Calculated properties

When In3AsSb2 in P-3m1, No. 164 is calculated with PBEsol (remark: without LO-TO splitting), the highest Γ-point phonon frequency is 124 cm^-1.

When AuGaS2 in P42/m, No. 84 is calculated with MACE-MPA-0 (machine-learned potential) (remark: without LO-TO splitting), the highest Γ-point phonon frequency is 328 cm^-1.